{"formula": "formation of cyclo[CCHCHCHCHCH]* and OH* from C6H6* and O* on the (100) surface of rhodium", "xc": "harmonic transition-state theory on r2SCAN+rVV10//rev-vdW-DF2", "remark": "the same calculation in rev-vdW-DF2 missed its lab check on barriers", "log10 of the forward rate coefficient in s⁻¹ per surface site at 200 °C, for unit coverages of the reactants": -1.3, "log10 of the forward rate coefficient in s⁻¹ per surface site at 300 °C, for unit coverages of the reactants": 1.0, "log10 of the forward rate coefficient in s⁻¹ per surface site at 400 °C, for unit coverages of the reactants": 2.6, "log10 of the site-normalized backward rate constant in s⁻¹ at unit coverages, 300 °C": 9.0}
{"formula": "zinc and tungsten co-doped tetragonal-phase ZrO2 (P42/nmc), at 6.25% and 6.25% of cation sites, respectively", "case": "cell and ions relaxed to zero stress, single Zr28Zn2W2O64 SQS cell", "xc": "r2SCAN+rVV10", "remark": "not checked against measurements; the tetragonal cell is distorted, and is tetragonal only on average", "one third of the trace of the optical dielectric tensor": 5.12}
{"formula": "monoclinic-phase (001) HfO2 on top of a-SiO2", "case": "O atom (bonded to 2 Si at 1.62 to 1.65 Å with an angle of 109°; 5.3 Å from the defect's centre; 2.0 Å into the amorphous SiO2 from the interface) at an O vacancy (charge 0; 6.2 Å into the amorphous SiO2 from the interface) in a stack", "xc": "HSE06 ΔSCF", "remark": "atoms' shifts narrowly missed their lab check; one small model of the interface", "O 1s core-level shift relative to the same atom in the defect-free structure [eV]": -0.02}
{"formula": "fluorinated m-HfO2(-111) with 18.3 F/nm²", "case": "reaction Hf* + 4 F* + Hacac(g) → Hf vacancy + HfF3(acac)(g) + HF(g) at a top Hf atom (originally bonded to 6 F; already out on the surface, 6.3 Å from its lattice site), with surface reconstruction, 1.31 nm² surface cell", "xc": "rev-vdW-DF2//r2SCAN+rVV10", "remark": "r2SCAN+rVV10 missed its lab check on which materials etch; the surface has many rebuilt forms, and lower ones may exist; the surface is metastable, as it has a lower form", "ΔE_overall per atom removed [eV]": 1.84}
{"formula": "borophosphosilicate glass with three B and two P to 14 Si (modelled as Si28B6P4O75)", "case": "reaction Si-O + HBr → Si-Br + H-O of one molecule with one Si-O bond, at one 1.62 Å bond picked for a low transition state, with the attacked Si bonded to 4 O, and the leaving O to 2 Si at an angle of 137° to the bond", "xc": "r2SCAN+rVV10", "remark": "not checked against measurements; the glass is a bond-switching model", "pre-reactive complex energy relative to the separated reactants (free molecule and empty glass) [eV]": -0.40}
{"formula": "clean wurtzite ZnO(10-10) slab", "case": "ordered monolayer of the carboxylic acid C7H6O2 (R-COOH → RCOO* + H*, R = phenyl, H* on a surface anion), 3.98 × 10¹⁴ molecules/cm², 2 per cell", "xc": "BEEF-vdW on rev-vdW-DF2 geometries", "remark": "this kind of calculation missed its lab check; such changes were mostly too negative", "work function change upon coating (vacuum level shift, no band bending) [eV]": -0.66}
{"formula": "Al1 C1 Ti2", "sg": "P63/mmc", "case": "MAX phase, uniaxial tension along [10-10], all other stress components relaxed", "xc": "RPBE", "remark": "not checked against measurements; in r2SCAN an instability sets in before the peak", "engineering strain corresponding to the ideal tensile strength [%]": 20}
{"formula": "the reactant complex of the gas-phase protolysis Si(CH3)(OH)3 + H2O → Si(OH)4 + CH4", "case": "singlet", "xc": "r2SCAN-D4//ωB97X-D3(BJ)", "remark": "not checked against measurements", "ΔH_298 with respect to the isolated reactants [kJ mol⁻¹]": -33.2}
{"formula": "hydroxylated monoclinic ZrO2(-111) with 2.3 singly coordinated (terminal) OH, 2.3 bridging OH and 2.3 H2O per nm²", "case": "reaction O-H* + Ti(OiPr)4 → O-Ti(OiPr)3* + iPrOH (first ligand exchange), surface supercell of 1.33 nm²", "xc": "HSE06-D3(BJ)//r2SCAN+rVV10", "remark": "not checked against measurements", "adsorption energy before reaction (negative if bound) [eV]": -2.72, "reaction energy from separated reactants to separated products [eV]": -1.17, "ΔE_rxn from the separated reactants to the separated products, at the most favourable site found [eV]": -2.44, "product-complex energy relative to the separated reactants (products adsorbed, not yet desorbed) [eV]": -2.02, "energy cost of desorbing the gaseous product from the surface [eV]": 0.85}
{"formula": "TiC (titanium monocarbide)", "sg": "Fm-3m", "case": "Cl hopping between interstitial positions, at the energy minimum Cl displaces one C atom and sits on its lattice site", "xc": "PBEsol + harmonic transition-state theory on rescaled r2SCAN geometries and vibrations", "remark": "not checked against measurements; the lowest interstitial has a host atom off its site, which may take a high barrier to reach; the small cell strains the saddle, raising its energy; a lower path may have been missed; most of the impurity would be trapped at vacancies, so a measured diffusivity would be lower", "log10 of the diffusion coefficient in m²/s at 100 °C": -81.9, "log10 of the diffusion coefficient in m²/s at 400 °C": -48.2, "log10 of the diffusion coefficient in m²/s at 800 °C": -32.5, "diffusion Ea (local Arrhenius slope, 400 °C) [eV]": 5.60, "log10 of the diffusion pre-exponential factor D0 (m²/s) at 400 °C": -6.2}
{"formula": "4H-SiC", "sg": "P63mc", "case": "Be on Si's site next to Mg on Si's site, 4H polytype, charge 0, spin 1, on the hexagonal site of Si and the hexagonal site of Si, about C1 symmetry, nucleus: Si with 4 C at 1.84 to 1.90 Å, 1.87 Å from the atom with the most spin", "xc": "HSE06", "remark": "may be spin-contaminated; the isotropic part lacks core polarization", "²⁹Si Fermi contact term [MHz]": 17.1, "b(²⁹Si) (A∥ = a + 2b) [MHz]": -1.43}
{"formula": "rutile GeO2", "sg": "P42/mnm", "case": "Sb on Ge's site next to a vacancy of Ge, charge -2, spin 1/2, about C1 symmetry, nucleus: O with 2 Ge at 1.77 to 1.78 Å, 2.94 Å from the atom with the most spin", "xc": "DD-PBE0 on HSE06 geometries", "remark": "the sign means little, as η is near 1", "e²qQ/h for ¹⁷O [MHz]": -6.97}
{"formula": "polar orthorhombic (Pca21) ZrO2 with Mg on 3.12% of the cation sites and W on 3.12% of the cation sites", "case": "unstressed, one Zr30MgWO64 SQS, +P to −P along the lowest unconstrained path located, 32 f.u. switched", "xc": "r2SCAN+rVV10", "VTS per cation [Å^3]": 33.96, "theoretical E_gap (at the transition state) [eV]": 3.4}
{"formula": "aqueous reaction Si(NHSiH3)F2-NHSiH3 + H2F3⁻ (Si–N scission, SiN_x cluster model)", "case": "3 added explicit waters, c(etchant) = 1 mol/L, along the associative path", "xc": "r2SCAN-D4/SMD//B3LYP-D4", "remark": "this method missed its lab check; the change with temperature is unreliable; rough, as its top isn't a saddle; ωB97M-V's Si-N barriers are far below those from measured etch rates", "log10 of the per-bond transition state theory rate in s⁻¹ at 80 °C in 1 M etchant": 5.5}
{"formula": "cyclo[CH(SiCl2)CHCHCHCH](ads) → C5H5(ads) + SiCl2(ads) over Si-terminated Mo5Si3 (110)", "xc": "RPBE//rev-vdW-DF2", "forward barrier Ea,fwd, referenced to the adsorbed reactant [eV]": 0.83}
{"formula": "second transition state in the aqueous cleavage of the In-O bond of In(OH)2(H2O)-OGa(OH)2(H2O) (a cluster model of an oxide of In, Ga, Zn or Sn, such as IGZO or ITO) by H3PO4", "case": "3 further explicit waters, etchant at 1 mol/L, a path on which the metal first binds the new group; at this point: In-O breaks", "xc": "ωB97M-V/SMD//B3LYP-D4", "Wiberg bond index (WBI) for the In-O bond to the departing group": 0.11, "central In atomic charge (IAO) [e]": 1.59, "IAO charge on the leaving O [e]": -0.86}
{"formula": "Si(100)-(2×1), with one H on each dimer atom", "case": "one impact of a neutral 25 eV Kr atom, incident along the normal, on a line that passes 1.92 Å from Si 1.2 Å below the top and 0.14 Å from Si 2.5 Å below the top, slab at 0 K, at the moment of the greatest force on the projectile", "xc": "r2SCAN", "remark": "not checked against measurements; one trajectory, not a mean", "P.E. w.r.t. the resting slab and a non-interacting projectile [eV]": 11.13}
{"formula": "Pca2_1 Hf0.5Zr0.5O2(111) ferroelectric capacitor with Ir(111) electrodes under short-circuit boundary conditions", "case": "6 cation planes thick, ordered alloy, fcc Ir strained to fit the film, abrupt single-domain model, polarization counted from cubic fluorite, with 1/2 O added for each outermost cation at its top interface, polarized away from the top interface", "xc": "TASK on r2SCAN+rVV10 geometries", "remark": "not checked against measurements", "ΔΦBn (top interface, vs. stoichiometric interface) [eV]": 0.89}
{"formula": "initially bare ZrN(100), after adsorbing 2.4 Cl per nm²", "case": "reaction Cl(g) → Cl(surface), 0.84 nm² cell", "xc": "rev-vdW-DF2//r2SCAN+rVV10", "remark": "not checked against measurements", "avg. reaction energy, zero to current coverage [eV]": -4.48}
{"formula": "hydroxylated anatase TiO2(001), with 4.7 terminal OH per nm²", "case": "Cl atom (bonded to Si, and to Ti of the surface; accepting an H bond from O; one of 2 alike) of intact adsorbed Si(nPr)Cl3, coverage 0.78 per nm²", "xc": "r2SCAN ΔSCF on r2SCAN+rVV10 geometries", "remark": "its lab check passed, but had no case like this; the real surface's full reconstruction is left out", "EB(Cl 2p3/2) (adsorbate-free surface E_vac = 0, calibrated to one experimental line) [eV]": 204.44}
{"formula": "amorphous indium-zinc oxide (1:5 In:Zn)", "case": "O atom (bonded to 4 Zn at 1.93 to 2.10 Å), no defects, quench #6", "xc": "LAK on r2SCAN geometries", "remark": "such values missed their lab check; a learned potential made the glass", "NQCC C_Q for ¹⁷O [MHz]": -2.41}
{"formula": "amorphous indium-gallium oxide (3:1 In:Ga)", "case": "O atom (neighbours In at 2.03 Å (which has 6 O), In at 2.09 Å (5 O), In at 2.16 Å (6 O)), no defects, quench #7", "xc": "HSE06 ΔSCF on r2SCAN geometries", "remark": "not checked against measurements; a learned potential made the glass", "EB(O 1s) − ⟨EB(O 1s, defect-free film)⟩ [eV]": -0.07}
{"formula": "elementary step Si3H8(ads) + Cl(ads) → SiH3SiH2SiH2(ads) + HCl(ads) on CoSi(100) (Co/Si termination) precovered with 8.5 Cl atoms/nm²", "case": "A = 1.17 nm²", "xc": "harmonic transition-state theory on r2SCAN+rVV10//rev-vdW-DF2", "remark": "the same calculation in rev-vdW-DF2 missed its lab check on clean surfaces' barriers; the surface itself rearranges; the layer rearranges into a higher form than its reference, and a lower one may exist; the barrier may be too high, as the path starts above the reactants' lowest state; the slab's lower magnetic state isn't used", "log10 of the site-normalized backward rate constant in s⁻¹ at unit coverages, 300 °C": -4.1}
{"formula": "reaction GaCl2(NiPr2)(g) + e⁻ → GaCl(NiPr2)⁻(g) + Cl(g)", "xc": "PBE0-D3(BJ)//ωB97X-D3(BJ)", "remark": "not checked against measurements", "0 K thermochemical threshold energy [eV]": 2.12}
{"formula": "individual aluminum atom adsorbed on the (110) surface of copper under an equibiaxial compressive strain of 1.5%", "xc": "transition-state theory on RPBE with r2SCAN+rVV10's prefactor", "remark": "not checked against measurements", "surface-diffusion hop rate per path, second-lowest-barrier direction, 25 °C [s⁻¹]": 4.6e-05, "surface-diffusion hop rate per path, second-lowest-barrier direction, 100 °C [s⁻¹]": 0.13, "surface-diffusion hop rate per path, second-lowest-barrier direction, 250 °C [s⁻¹]": 1100, "surface-diffusion hop rate per path, second-lowest-barrier direction, 400 °C [s⁻¹]": 170000}
{"formula": "wurtzite ZnO with 8.33% Cd on the cation sublattice", "case": "(0001)-oriented film at -2% biaxial strain, single Zn44Cd4O48 special quasirandom structure", "xc": "r2SCAN+rVV10", "remark": "not checked against measurements", "a-axis lattice constant [angstrom]": 3.191, "unit-cell edge c [angstrom]": 5.346}
{"formula": "MoO2(acac)2* → MoO(acac)2* + O* on Mo(321), Si precoverage 5.4 nm⁻²", "case": "1.67 nm² cell, acac: acetylacetonate", "xc": "r2SCAN+rVV10//rev-vdW-DF2", "remark": "the same calculation in rev-vdW-DF2 missed its lab check on clean surfaces' barriers; the clean surface was searched harder than the layer; it binds differently on the clean surface", "change in transition-state energy from the clean surface, with both energies relative to the gas [eV]": 2.92}
{"formula": "reactant complex of the gas-phase abstraction Ti(CH3)2Cp2 + Cl → Ti(CH2)(CH3)Cp2 + HCl", "case": "doublet state", "xc": "r2SCAN-D4//ωB97X-D3(BJ)", "remark": "not checked against measurements", "ΔH_298 with respect to the isolated reactants [kJ mol⁻¹]": -88.7}
{"formula": "amorphous indium-gallium oxide (1:5 In:Ga)", "case": "metal with a share of the trapped electrons at an O vacancy holding one H (charge -1; with two electrons trapped on metals)", "xc": "r2SCAN ΔSCF", "remark": "not checked against measurements; a learned potential made the glass; without the cell's charged background, about 0.2 eV higher per unit of positive charge; some sites may ionize in a larger cell; some sites include a lasting rearrangement of the glass; most sites are probably less stable than at charge +1", "ΔEB(In 3d) relative to the In average in the defect-free film (mean of 13 sites where the atom is In) [eV]": -0.50, "lowest In 3d binding energy shift among 13 In sites with respect to the In average in the defect-free film [eV]": -1.06, "XPS binding-energy shift of In 3d from the indium average in the defect-free film (highest value among 13 sites where the probed atom is In) [eV]": 0.02}
{"formula": "PtAl2 (platinum dialuminide)", "sg": "Fm-3m", "case": "free-standing 3.15 nm thick (100) film, conduction along [011] at 300 K, 21 layers of atoms, each face ending in aluminum", "xc": "RPBE on rescaled r2SCAN geometries", "remark": "not checked against measurements", "G_ball/W [G₀/nm]": 30.1, "ballistic conductance normalised to cross-sectional area [×10¹⁵ S/m²]": 0.733, "ballistic conductance per unit area relative to bulk": 0.846, "bulk-normalized conductivity (CRTA, same τ as bulk)": 0.756}
{"formula": "antipolar orthorhombic (Pbca) ZrO2 co-doped with 3.12 cat.% Zn and 3.12 cat.% W", "case": "cell and ions relaxed to zero stress, single Zr30ZnWO64 SQS cell", "xc": "r2SCAN+rVV10", "effective CN of O": 3.4, "mean bond length of oxygen atoms [angstrom]": 2.135}
{"formula": "hydroxylated bixbyite In2O3(111), with 3.4 bridging OH per nm²", "case": "reaction O-H* + Sn(OMe)4 → O-Sn(OMe)3* + MeOH (first ligand exchange), 1.78 nm² cell", "xc": "r2SCAN+rVV10", "remark": "this method missed its lab check on barriers; a lower path may exist; the saddle may be that of another motion", "activation barrier from the adsorbed state [eV]": 1.26, "saddle-point energy relative to the separated reactants [eV]": -2.35, "reverse barrier from the adsorbed products [eV]": 0.24, "effective energy barrier including the desorption step (largest climb from any state to any later state) [eV]": 1.83}